First-principles data

VASP (PBE, initial state) run on HO-Si-Si-OH dimer structure finished: O 1s shift = -0.02 eV, Si 2p shift of the left atom = 0.47 eV